Computed values

V3Fe3Al2 [R3m, #160] / DFT-r2SCAN / optical reflectivity R at 450 nm 64 % / optical reflectivity R at 550 nm 63 % / optical reflectivity R at 633 nm 62 % / optical reflectivity R at 650 nm 62 %
LaPd2Au4 [I4/mmm, #139] / DFT-r2SCAN / optical reflectivity R at 450 nm 47 % / optical reflectivity R at 550 nm 50 % / optical reflectivity R at 633 nm 56 % / optical reflectivity R at 650 nm 58 %
TiNb2V2B6 [Cmmm] / DFT-r2SCAN / optical reflectivity R at 450 nm 47 % / optical reflectivity R at 550 nm 49 % / optical reflectivity R at 633 nm 52 % / optical reflectivity R at 650 nm 53 %
RhGe2 [C2/m, #12] / DFT-r2SCAN / optical reflectivity R at 450 nm 51 % / optical reflectivity R at 550 nm 52 % / optical reflectivity R at 633 nm 53 % / optical reflectivity R at 650 nm 52 %
SrNi2Cu [R-3m] / DFT-r2SCAN / optical reflectivity R at 450 nm 50 % / optical reflectivity R at 550 nm 54 % / optical reflectivity R at 633 nm 53 % / optical reflectivity R at 650 nm 53 %
Y2ScZnN [P4/mmm, #123] / DFT-r2SCAN / optical reflectivity R at 450 nm 47 % / optical reflectivity R at 550 nm 46 % / optical reflectivity R at 633 nm 45 % / optical reflectivity R at 650 nm 46 %
Rh5CuZn6 [Immm, #71] / DFT-r2SCAN / optical reflectivity R at 450 nm 53 % / optical reflectivity R at 550 nm 57 % / optical reflectivity R at 633 nm 57 % / optical reflectivity R at 650 nm 57 %
Gd2Zn17 [R-3m, #166] / DFT-r2SCAN / optical reflectivity R at 450 nm 64 % / optical reflectivity R at 550 nm 61 % / optical reflectivity R at 633 nm 59 % / optical reflectivity R at 650 nm 59 %
ThCr2B6 [Immm] / DFT-r2SCAN / optical reflectivity R at 450 nm 48 % / optical reflectivity R at 550 nm 52 % / optical reflectivity R at 633 nm 56 % / optical reflectivity R at 650 nm 57 %
Ba4TiNb3O12 [Im-3m, #229] / r²SCAN+U / optical reflectivity R at 450 nm 10 % / optical reflectivity R at 550 nm 2 % / optical reflectivity R at 633 nm 4 % / optical reflectivity R at 650 nm 13 %
Ca3Ga2Si4 [C2/m, #12] / DFT-r2SCAN / optical reflectivity R at 450 nm 44 % / optical reflectivity R at 550 nm 28 % / optical reflectivity R at 633 nm 32 % / optical reflectivity R at 650 nm 34 %
MgFeRh4Al2 [P4/mmm] / DFT-r2SCAN / optical reflectivity R at 450 nm 54 % / optical reflectivity R at 550 nm 54 % / optical reflectivity R at 633 nm 54 % / optical reflectivity R at 650 nm 53 %
vulcanite CuTe [Pmmn] / r²SCAN+rVV10 / optical reflectivity R at 450 nm 28 % / optical reflectivity R at 550 nm 37 % / optical reflectivity R at 633 nm 50 % / optical reflectivity R at 650 nm 51 %
La4BiSbS2 [P2/m, #10] / r²SCAN+rVV10 / optical reflectivity R at 450 nm 33 % / optical reflectivity R at 550 nm 31 % / optical reflectivity R at 633 nm 26 % / optical reflectivity R at 650 nm 26 %
LaAu2GaAl [P4/nmm, #129] / DFT-r2SCAN / optical reflectivity R at 450 nm 49 % / optical reflectivity R at 550 nm 57 % / optical reflectivity R at 633 nm 59 % / optical reflectivity R at 650 nm 60 %
BaMgAlSn2 [I-4m2, #119] / DFT-r2SCAN / optical reflectivity R at 450 nm 57 % / optical reflectivity R at 550 nm 55 % / optical reflectivity R at 633 nm 52 % / optical reflectivity R at 650 nm 50 %
VWMo6 [Cmmm, #65] / DFT-r2SCAN / optical reflectivity R at 450 nm 58 % / optical reflectivity R at 550 nm 57 % / optical reflectivity R at 633 nm 60 % / optical reflectivity R at 650 nm 61 %
Sc2IrCu [P4/mmm, #123] / DFT-r2SCAN / optical reflectivity R at 450 nm 36 % / optical reflectivity R at 550 nm 41 % / optical reflectivity R at 633 nm 50 % / optical reflectivity R at 650 nm 51 %
Er4NiGa12 [Im-3m, #229] / DFT-r2SCAN / optical reflectivity R at 450 nm 65 % / optical reflectivity R at 550 nm 66 % / optical reflectivity R at 633 nm 64 % / optical reflectivity R at 650 nm 64 %
Hf2TiIn [I4/mmm, #139] / DFT-r2SCAN / optical reflectivity R at 450 nm 50 % / optical reflectivity R at 550 nm 56 % / optical reflectivity R at 633 nm 57 % / optical reflectivity R at 650 nm 57 %
SrSbF [P21/m] / r²SCAN+rVV10 / optical reflectivity R at 450 nm 46 % / optical reflectivity R at 550 nm 57 % / optical reflectivity R at 633 nm 60 % / optical reflectivity R at 650 nm 61 %
ZrTi2Rh [Immm, #71] / DFT-r2SCAN / optical reflectivity R at 450 nm 52 % / optical reflectivity R at 550 nm 60 % / optical reflectivity R at 633 nm 62 % / optical reflectivity R at 650 nm 63 %
CaAu4Sb [F-43m, #216] / DFT-r2SCAN / optical reflectivity R at 450 nm 55 % / optical reflectivity R at 550 nm 51 % / optical reflectivity R at 633 nm 52 % / optical reflectivity R at 650 nm 52 %
GdSiI [P-3m1, #164] / r²SCAN+rVV10 / optical reflectivity R at 450 nm 27 % / optical reflectivity R at 550 nm 33 % / optical reflectivity R at 633 nm 38 % / optical reflectivity R at 650 nm 40 %
VNiIrGa [I-4m2, #119] / DFT-r2SCAN / optical reflectivity R at 450 nm 58 % / optical reflectivity R at 550 nm 56 % / optical reflectivity R at 633 nm 53 % / optical reflectivity R at 650 nm 52 %
Sc5Pt2Sb [I4/mcm] / DFT-r2SCAN / optical reflectivity R at 450 nm 38 % / optical reflectivity R at 550 nm 40 % / optical reflectivity R at 633 nm 51 % / optical reflectivity R at 650 nm 52 %
Mg5PdZn2 [I4/mcm, #140] / DFT-r2SCAN / optical reflectivity R at 450 nm 79 % / optical reflectivity R at 550 nm 84 % / optical reflectivity R at 633 nm 86 % / optical reflectivity R at 650 nm 86 %
GdScZn4 [P6/mmm, #191] / DFT-r2SCAN / optical reflectivity R at 450 nm 44 % / optical reflectivity R at 550 nm 48 % / optical reflectivity R at 633 nm 57 % / optical reflectivity R at 650 nm 58 %
Hf5ZrZn6 [Immm, #71] / DFT-r2SCAN / optical reflectivity R at 450 nm 56 % / optical reflectivity R at 550 nm 58 % / optical reflectivity R at 633 nm 55 % / optical reflectivity R at 650 nm 55 %
RuSn [Pm-3m, #221] / DFT-r2SCAN / optical reflectivity R at 450 nm 44 % / optical reflectivity R at 550 nm 55 % / optical reflectivity R at 633 nm 52 % / optical reflectivity R at 650 nm 50 %
TaOs3Be8 [P3m1, #156] / DFT-r2SCAN / optical reflectivity R at 450 nm 57 % / optical reflectivity R at 550 nm 51 % / optical reflectivity R at 633 nm 55 % / optical reflectivity R at 650 nm 56 %
Sc4Pt2Al [R-3m] / DFT-r2SCAN / optical reflectivity R at 450 nm 37 % / optical reflectivity R at 550 nm 42 % / optical reflectivity R at 633 nm 47 % / optical reflectivity R at 650 nm 47 %